Calculated properties

| Compound | Symmetry | Case | Functional | Remark | Surface energy [J m⁻²] |
|---|---|---|---|---|---|
| TlMnVCl6 | P312 | (11-20) surface, 9.5 Å film | SevenNet-0 (machine-learned potential) | - | 0.14 |
| ScIrGa | Pnma | (100) surface, 12.6 Å thick film | GGA-PBEsol | - | 1.62 |
| InAl₃N₂P₂ | P3m1 | (112̄0) surface, 7.0 Å thick film | PET-MAD-S 1.6 (machine-learned potential) | - | 0.25 |
| Zr4NbPd3 | P4/mmm | (110) surface, 4.8 Å film | r²SCAN | - | 1.61 |
| RbScS2 | R-3m | (11-20) surface, 7.6 Å film | GGA-PBEsol | - | 0.51 |
| TlO₄Br | Pnma | (001) surface, 11.4 Å thick film | r²SCAN | - | 0.12 |
| Sc₄Ru₂ZnGa | R3̄m | (112̄0) surface, 4.6 Å thick film | HSE | doubtful: it includes the strain energy of another functional's geometry | 1.46 |
| Ca₂Cu₃O₅ | Cmmm | (100) surface, 3.8 Å thick film | GGA-PBEsol | - | 1.19 |